At the PBEsol level, LiBe4 (space group P-3m1) shows a density of 1.63 g/cm³ and a density of states at the Fermi level of 0.23 per eV per atom.
At the vdW-DF3-opt2 level, zinc phosphorus triselenide (space group P-1) shows a density of 4.64 g/cm³ and an E_compound − E_competing phases of 26 meV per atom.